When lithium diffusing by the vacancy mechanism in iridium monosilicide (space group Pnma, no. 62) (Si-substitutional, in a pair with V_Si, axes chosen so that c > a > b, rich limits at Δμ_i = 0 or zero vacancy formation energy, whichever is reached first, without other compounds) is calculated with r2SCAN (remark: this method missed its lab check; diffusion in real samples may be far faster), the Q with thermal equilibrium vacancies (Ir-rich limit) is 2.69 eV and the Q with thermal equilibrium vacancies (Si-rich limit) is 4.16 eV.